First-principles data

We ran rev-vdW-DF2 on Bi2InTe4 (space group No. 166) and found that its formation energy is -0.23 eV per atom.
When Ag2SnTe2Se (space group Cmc21) is calculated with HSE, the complexity factor of the holes in HSE06 is 1.0, the hole mass in HSE06, in the lightest direction is 0.37 mₑ, the hole mass in HSE06, in the heaviest direction is 3.90 mₑ, the least vertical distance from the holes' band to the next, near its edge, in HSE06 is 0.08 eV, the assured complexity factor of the holes in HSE06 is 1.0 and the assured density-of-states mass of the holes in HSE06 is 0.68 mₑ.
When Al10CdO16 (space group No. 160) is calculated with HSE, the theoretical band gap with spin-orbit coupling is 5.62 eV.
When Al8C7Ti (space group No. 166) is calculated with r²SCAN, the net magnetic moment is 0.00 μB per atom.
We ran r2SCAN+rVV10 on Ag2STe3 (space group No. 9) and found that its bulk modulus is 22 GPa.
We ran r²SCAN on the (10-11) surface of YIr3Ga2 (space group P6/mmm) (remark: on the YIr2 side of (10−11), with the saddle 0.88 eV below the gas) and found that its barrier to splitting gaseous H2O in r2SCAN is 0.00 eV.
We ran HSE on Cu2SSiTe3Zn (space group No. 1) and found that its net magnetic moment is 0.00 μB per atom.
When C2Cr2V (011) (space group No. 63) (without spin polarization) is calculated with r2SCAN+rVV10, the surface energy is 3.12 J/m².
When stannite Ag2GeS4Zn is calculated with r²SCAN, the bulk modulus is 66 GPa.
We ran r2SCAN+rVV10 on RuTa2V3 (space group No. 164) and found that its shear modulus is 45 GPa and its Young's modulus is 126 GPa.
When IrMnZr (space group No. 74) is calculated with r²SCAN, the volume is 16.3 Å³ per atom.
When Ag3BO3 (silver orthoborate) (space group No. 167) is calculated with r²SCAN, the formation energy is -1.03 eV per atom.